Calculated properties

Calculations on an O atom (bonded to 2 In, 1 Ga and 1 Zn; 2.68 Å from the defect) at an O vacancy holding one H (charge -1; as H on metal; the missing O was bonded to 2 In, 1 Ga and 1 Zn; nearest metals Zn at 1.8 Å, Ga at 1.9 Å, In at 2.0 Å, In at 2.6 Å and In at 3.8 Å) in amorphous InGaZnO4 of low density (5.24 g/cm³) with DFT (r2SCAN) (remark: not checked against measurements; a learned potential made the glass; it may ionize in a larger cell; metals trap two of the electrons, and in HSE06 such forms are almost never as stable as charge +1; without the cell's charged background, about 0.2 eV higher per unit of positive charge; with the core hole its sign may differ) yield an initial-state contribution to the O 1s binding energy shift from the average over O atoms in the defect-free film of 0.37 eV and an initial-state chemical shift of the O 1s XPS binding energy from the same atom's defect-free value of 0.10 eV.